First-principles data

When a (110)-oriented surface of 3C-carborundum (12.3 Å film, hydrogen-capped) is calculated with rVV10, the E_vac − E_VBM is 5.25 eV.